Crystal & System & Theory & Remark & Result \\
\hline
substitutional Mn on the Al sublattice at the Al$_{3}$Sc(111)/bilayer graphene coincidence interface & most open Al site, substitutional, solute density 1 per 0.87 nm², matching ratio 3:16 surface cells, θ = 30°, graphene strain of 1.8% and 1.8% & r2SCAN+rVV10 & not checked against measurements; an idealized interface, with no sites tried inside the graphene & solute binding energy relative to a substitutional site in bulk Al$_{3}$Sc, negative if bound 0.39 eV \\
Ag on the Al sublattice at the Σ5 (310)[001] symmetric tilt GB of Cu3Au-type Al$_{3}$Sc & replacing the least crowded aluminum atom, one solute atom for every 1.06 nm² & r2SCAN & not checked against measurements & solute binding energy relative to a substitutional site in bulk Al$_{3}$Sc, negative if bound -0.10 eV \\
Cu substituting for Sc at the coincidence interface of Al3Sc(111) with Si-terminated 3C-SiC(111) & substituting on the most open Sc site, one solute atom per 1.16 nm², matched at 4:13 surface cells, rotated by 13.9°, SiC strained by 4.1% and 4.1% & r2SCAN & not checked against measurements; an idealized interface, with no sites tried inside the SiC & solute binding energy relative to a substitutional site in bulk Al$_{3}$Sc, negative if bound -0.70 eV \\
Cu substituting for Al at the coincidence interface of Al3Sc(111) with N-terminated WC-type TaN(0001) & one solute atom per 0.87 nm², matched at 1:4 surface cells, rotated by 0°, TaN strained by -1.6% and -1.6% & PBEsol & not checked against measurements; an idealized interface, with no sites tried inside the TaN & impurity segregation energy at the most favourable site with respect to a substitutional lattice site in bulk Al$_{3}$Sc (negative = exothermic) 0.08 eV \\
W-for-Al substitution at the coincidence-type interphase boundary between (111)-oriented Al$_{3}$Sc and (0001)-oriented Ti & 1 solute per 0.87 nm², 1:4 surface unit cell match, twist angle 0°, Ti strain -1.6% and -1.6% & RPBE & not checked against measurements; an idealized interface, with no sites tried inside the Ti & impurity segregation energy at the most favourable site with respect to a substitutional lattice site in bulk Al$_{3}$Sc (negative = exothermic) -0.02 eV \\
S substituting for Sc at the coincidence interface of Al$_{3}$Sc(111) with N-terminated wurtzite AlN(000-1) & most compressed Sc site substituted (one solute per 1.16 nm²), 4:13 commensurate cells, misorientation 13.9°, AlN strains 3.2% and 3.2% & r2SCAN & not checked against measurements; an idealized interface, with no sites tried inside the AlN; the solute relaxes over 1 Å off that site & solute binding energy relative to a substitutional site in bulk Al$_{3}$Sc, negative if bound -1.58 eV \\
Co_Al substitutional defect at the coincidence-site interface of Al$_{3}$Sc(111) and TiN(111), the latter Ti-terminated & solute substitution for Al at a distance of 1.1 Å from the interface plane, one solute per 0.87 nm², 1:4 surface-cell coincidence, 0° rotation, strain on TiN -3.4% and -3.4% & r2SCAN & not checked against measurements; an idealized interface, with no sites tried inside the TiN & solute binding energy relative to a substitutional site in bulk Al$_{3}$Sc, negative if bound 0.54 eV \\